{"formula": "Zn2GaAl3O8", "sg": "Cm", "xc": "MACE-MPA-0+D3(BJ) (machine-learned potential)", "formation energy from the elements [eV per atom]": -2.50}
{"formula": "antiperovskite MgCNi3", "case": "(001)-plane biaxial strain: -2.4%, cell clamped out of plane", "xc": "SevenNet-0 (machine-learned potential)", "strain energy per atom [meV per atom]": 14.85, "average in-plane stress (tensile positive) [GPa]": -9.719}
{"formula": "2H-MoTe2", "sg": "P63/mmc", "xc": "r2SCAN+rVV10", "remark": "doubtful: it includes the strain energy of another functional's geometry", "total energy with respect to the P21/m structure [meV per atom]": -15.46}
{"formula": "TiTaSi2", "sg": "Cmmm", "case": "(010)-plane biaxial strain: +1.6%", "xc": "DFT-PBEsol", "computed VBM–CBM gap [eV]": 0.00}
{"formula": "ZnCdSSe", "sg": "Pmm2", "case": "under 0.5 GPa", "xc": "DFT-PBEsol", "cell volume per atom [Å³/atom]": 23.3}
{"formula": "kappa-alumina", "case": "(010)-plane biaxial strain: +2.4%", "xc": "DFT-PBE", "computed VBM–CBM gap [eV]": 4.48, "measured": "unstrained Al2O3 (α, corundum, R-3c): band gap = 8.75 eV"}
{"formula": "Si2N2O", "sg": "Cmc21", "xc": "GW (G0W0@PBE)", "computed lowest direct band-gap energy E_dir [eV]": 7.084}
{"formula": "MoTiTe4", "sg": "P21/m", "case": "(001)-plane biaxial strain: -3%", "xc": "PBE+D3(BJ)", "a [angstrom]": 6.161, "lattice parameter b [angstrom]": 3.425, "cell parameter along the c axis [angstrom]": 13.96, "mass density [g/cm3]": 7.446, "average nearest-neighbour interatomic distance [angstrom]": 2.717, "distance from tellurium to the closest atom in its first coordination shell [angstrom]": 2.680}
{"formula": "C54 titanium disilicide", "sg": "Fddd", "xc": "BLYP", "average DOS within approximately ±0.2 eV of the Fermi level [states/eV per atom]": 0.387}
{"formula": "tungsten triselenide", "sg": "P4/nmm", "xc": "DFT-PBE", "remark": "doubtful", "cell volume per atom [Å³/atom]": 38.1}
{"formula": "Zn3Ga2O6", "sg": "R3m", "xc": "DFT-PBE", "a [angstrom]": 3.239, "cell parameter along the c axis [angstrom]": 42.12, "mass density [g/cm3]": 5.618, "average nearest-neighbour interatomic distance [angstrom]": 1.981, "distance from gallium to the closest atom in its first coordination shell [angstrom]": 1.870, "maximum first-shell bond length around gallium [angstrom]": 2.103}
{"formula": "zirconium diselenide", "case": "two-dimensional (2D) nanosheet, uniaxial ΔL/L_0 = +3% along the in-plane direction orthogonal to a shortest lattice vector", "xc": "DFT-PBEsol", "average nearest-neighbour interatomic distance [angstrom]": 2.678, "thickness excluding van der Waals radii [angstrom]": 3.116, "distance from zirconium to the closest atom in its first coordination shell [angstrom]": 2.678, "maximum first-shell bond length around zirconium [angstrom]": 2.702, "in-plane lateral strain [%]": -0.538}